Simulation summary

We ran r2SCAN+rVV10 on TiO2 (110) (P42/mnm) on top of orthorhombic BaSiO3 (001), fit 2 and found that its separation work is 0.680 J m-2, its shortest nearest-neighbor distance across the interface is 1.82 Å and its potential step due to the interface dipole is 1.47 eV.
We ran r2SCAN+rVV10 with HSE06 band edges on rhombohedral AlF3 (10-14) on top of tetragonal Na2HgO2 (110) and found that its VBO (AlF3 relative to Na2HgO2) is -4.49 eV and its CBO (AlF3 relative to Na2HgO2) is 3.47 eV.
We ran r2SCAN+rVV10 with HSE06 band edges on Fm-3m CaSe(100) on P-4m2 InGaAs2(001) [zincblende (100)] and found that its VBO (CaSe relative to InGaAs2) is -1.48 eV and its CBO (CaSe relative to InGaAs2) is 0.803 eV.
When P2/c ZnWO4(110) on P3121 GeO2(10-11) is calculated with r2SCAN+rVV10, the shortest nearest-neighbor distance across the interface is 1.74 Å and the potential step due to the interface dipole is 0.775 eV.
When a bilayer with ZnPS3 on top of ZrS2 is calculated with r2SCAN+rVV10, the interlayer binding energy is 13.7 meV Å⁻², the interlayer distance d is 3.46 Å and the interface dipole barrier is -0.0686 eV.
When ZrS2 monolayer contacted by Pt (111) is calculated with r2SCAN+rVV10, the ideal work of separation (unrelaxed) is 1.31 J m-2, the monolayer–substrate separation is 2.17 Å, the WF of the contact is 5.84 eV and the vacuum level shift on adding the 2D layer is -0.311 eV.
We ran r2SCAN+rVV10 on Fm-3m NaBr(110) on F-43m TiCoSb(110), fit 3 and found that its separation work is 0.568 J m-2, its shortest nearest-neighbor distance across the interface is 2.49 Å and its potential step due to the interface dipole is -1.78 eV.
We ran r2SCAN+rVV10 on hexagonal Tm (0001) on top of hexagonal GaN (0001)A, fit 3 and found that its shortest nearest-neighbor distance across the interface is 2.10 Å and its potential step due to the interface dipole is -2.33 eV.
We ran r2SCAN on Ta6C2N [P-31m] and found that its K_0 is 289 GPa.
We ran r2SCAN on Ta3MoNi2B4 [Amm2] and found that its W_adh with a sapphire (0001) substrate from r²SCAN is 2.10 J m-2 and its wetting ratio on sapphire(0001) (r2SCAN) is 0.33.
When tetragonal CuInTe2 (110) on top of cubic Mg2Si (110) is calculated with r2SCAN+rVV10, the separation work is 1.35 J m-2, the shortest nearest-neighbor distance across the interface is 2.34 Å and the potential step due to the interface dipole is 0.482 eV.
We ran an optimally tuned hybrid (PBE-based, with a spin-orbit correction) on Ca4PbTi3O12 [P-1] and found that its computed difference between the minimum direct gap and the fundamental gap with the optimally tuned hybrid functional is 0.20 eV.
When Pnma LaCrO3(100) on Pnma LaGaO3(100) is calculated with r2SCAN+rVV10, the separation work is 3.42 J m-2, the shortest nearest-neighbor distance across the interface is 1.97 Å and the potential step due to the interface dipole is -0.284 eV.
We ran r2SCAN on K2NiF4-type barium orthostannate and found that its modulus of rigidity is 56 GPa and its modulus of elasticity is 143 GPa.
When cubic CaF2 (110) on top of cubic MgSc2S4 (110) is calculated with r2SCAN+rVV10, the separation work is 0.614 J m-2, the shortest nearest-neighbor distance across the interface is 1.98 Å and the potential step due to the interface dipole is -1.67 eV.
We ran r2SCAN+rVV10 with HSE06 band edges on P3221 SiO2(01-11) on Ia-3 In2O3(100) and found that its VBO (SiO2 relative to In2O3) is -2.44 eV and its CBO (SiO2 relative to In2O3) is 2.82 eV.